Simulation summary

Within hybrid DFT (HSE06), a vacancy (V_{Si}) in elemental silicon (charge -1, spin 1/2, about C2v symmetry, nucleus: Si with 3 Si at 2.35 to 2.40 Å, with the most spin, mean of 2 alike) (remark: not the lowest state that a search found; the ground state is unsure; the isotropic part lacks core polarization) is found to have an isotropic hyperfine interaction with the ²⁹Si nucleus of -370 MHz and a b(²⁹Si) (A∥ = a + 2b) of -25.1 MHz.
Within PBEsol on HSE06 geometries, interstitial N (N_{i}) in beta-trisilicon tetranitride (charge -2, spin 1/2, about C1 symmetry, nucleus: Si with 5 N at 1.77 to 1.86 Å, 1.79 Å from the atom with the most spin) (remark: this charge is never the stable one; the isotropic part lacks core polarization) is found to have an isotropic hyperfine interaction with the ²⁹Si nucleus of 23.7 MHz and a b(²⁹Si) (A∥ = a + 2b) of -3.05 MHz.
Within DD-PBE0 on HSE06 geometries, a complex of N substituting for O and Ga substituting for Si (N_{O}–Ga_{Si}) in alpha-quartz silicon dioxide (charge +1, spin 1/2, about C1 symmetry, nucleus: Si with 4 O at 1.58 to 1.73 Å, 2.83 Å from the atom with the most spin) (remark: the isotropic part lacks core polarization) is found to have an isotropic hyperfine interaction with the ²⁹Si nucleus of 8.98 MHz and a b(²⁹Si) (A∥ = a + 2b) of -0.48 MHz.
A vacancy on the Si sublattice (V_{Si}) in sinoite (disilicon dinitride oxide) (charge +1, spin 1/2, about C1 symmetry, nucleus: Si with 1 O at 1.62 Å and 3 N at 1.72 to 1.73 Å, 4.3 Å from the atom with the most spin) was studied in r²SCAN on HSE06 geometries (remark: the state is in doubt; the isotropic part lacks core polarization), where its isotropic hyperfine interaction with the ²⁹Si nucleus equals 1.74 MHz and its b(²⁹Si) (A∥ = a + 2b) equals -0.13 MHz.
Within r²SCAN on HSE06 geometries, Fe substituting for Si (Fe_{Si}) in 4H-carborundum (4H polytype, charge 0, spin 2, on the hexagonal site of Si, about Cs symmetry, nucleus: Si with 4 C at 1.88 to 1.90 Å, 3.07 Å from the atom with the most spin, mean of 2 alike) (remark: the isotropic part lacks core polarization) is found to have an isotropic hyperfine interaction with the ²⁹Si nucleus of -8.22 MHz and a b(²⁹Si) (A∥ = a + 2b) of -0.51 MHz.